Task: estimate the r²SCAN+rVV10 result for GdPtCu2Zn2 (space group #8).
Answer: net magnetic moment μ 0.0 μ_B/atom

Task: estimate the PBE result for PbHfF6 (space group #148).
Answer: net magnetic moment μ 0.0 μ_B/atom

Q: What does r²SCAN give for KTcO(PO4) (space group #43)?
A: The net magnetic moment μ is 0.0 μ_B/atom.

Task: estimate the r²SCAN result for NaLiLa2O4 (space group #119).
Answer: net magnetic moment μ 0.0 μ_B/atom